DFT results

## Si52N56H16 model of Si-rich a-SiN:H with 13% hydrogen content, one NH3 molecule, guest in the most stable position of one cell, its centre 2.41 Å from the nearest atom of the empty glass, nearest guest–host pair H–H at 2.11 Å
r²SCAN+rVV10 results
remark: not checked against measurements; the glass is a bond-switching model; for the intact gas, which may also react with the glass
dissolution energy (referenced to the free gas, negative if favorable): -0.48 eV
zero-point energy (ZPE) contribution to the energy of solution: 0.08 eV

## cobalt disilicide (Fm-3m, no. 225), Ca_Si
r2SCAN results
remark: not checked against measurements
heat of solution of calcium (references: bulk Ca and bulk Si): 3.15 eV

## amorphous SiOₓ with x = 1.5 (modelled as Si44O66), one N2 molecule, at one cell's lowest site, centred 3.05 Å from the nearest atom of the undisturbed glass, closest contact N to O 2.95 Å
PBE0-D3(BJ) on r²SCAN+rVV10 geometries results
remark: not checked against measurements; the glass is a bond-switching model
dissolution energy (referenced to the free gas, negative if favorable): -0.28 eV

## niobium subnitride (P-31m, no. 162), Ge_Nb, Δμi ≤ 0 and vacancy E_f ≥ 0 as the only bounds on the rich limits, no limits from other compounds
RPBE on r²SCAN geometries results
remark: not checked against measurements
solution energy of Ge under Nb-rich conditions, relative to bulk Ge: 2.82 eV
solution energy of Ge under N-rich conditions, relative to bulk Ge: 1.60 eV

## W atom dissolved interstitially in amorphous GeS2, net charge +4, Fermi energy at midgap, cell average over ground-state sites
PBEsol on r²SCAN geometries results
remark: not checked against measurements; a learned potential made the glass; the guest binds to a flaw of the glass in some cells
solution energy relative to bulk W: 3.49 eV
solution energy relative to a free W atom: -5.66 eV

## Ti interstitial in hydrogenated amorphous silicon carbonitride (a-SiCN:H, 21 at.% H), net charge +1, Fermi energy at midgap, cell average over ground-state sites
DD-PBE0 on r²SCAN geometries results
remark: not checked against measurements; the glass is a bond-switching model; the guest binds to a flaw of the glass in some cells
solution energy relative to a free Ti atom: -5.99 eV

## TaC (Fm-3m), Be on C's site, rich limits set by the pure elements or spontaneous vacancies, ignoring other compounds
PBEsol on r²SCAN geometries results
remark: not checked against measurements
solution energy of Be under Ta-rich conditions, relative to bulk Be: 1.40 eV
solution energy of Be under C-rich conditions, relative to bulk Be: 1.83 eV

## Ta atom dissolved interstitially in amorphous Hf41Si11N48, initially placed in the largest voids and relaxed, averaged over sites
r2SCAN results
remark: not checked against measurements; a learned potential made the glass
solution energy relative to bulk Ta: 0.92 eV

## tungsten mononitride (Pm-3m, no. 221), Os_N
PBEsol on r²SCAN geometries results
remark: not checked against measurements
heat of solution of osmium (references: bulk Os, N2): 3.41 eV

## titanium carbosilicide (P63/mmc, no. 194), In_i
RPBE on r²SCAN geometries results
remark: not checked against measurements; it pushes an atom of Si off its site
solution energy of In relative to bulk In: 2.01 eV

## TiAlN2 (I41/amd), B trapped at a vacancy of Ti, B next to 3 N, one Al atom moved from its own site to a site of Ti, including the vacancy's formation, B taken from α-rhombohedral B, removed Ti referred to the pure element
r²SCAN+rVV10 on rescaled r²SCAN geometries results
remark: not checked against measurements
energy of solution ΔE_sol (ZPE not included): 4.10 eV

## cobalt monoaluminide (Pm-3m, no. 221), Ar_i, ground-state configuration, 2 Co and 4 Al around Ar, gaseous Ar as reservoir
r²SCAN+rVV10 on rescaled r²SCAN geometries results
remark: not checked against measurements; run without spin, though r2SCAN would give the crystal moments; the small cell strains the interstitial, raising its energy
energy of solution ΔE_sol (ZPE not included): 13.98 eV
solution energy with zero-point vibrational energy (ZPVE) evaluated at the r2SCAN level: 14.05 eV